Calculated properties

gas-phase dissociative electron attachment e⁻ + MeOH → CH3⁻ + OH, parent molecule: methanol | ωB97M-V//ωB97X-D3(BJ) (remark: not checked against measurements) | thermodynamic threshold (T = 0 K): 3.84 eV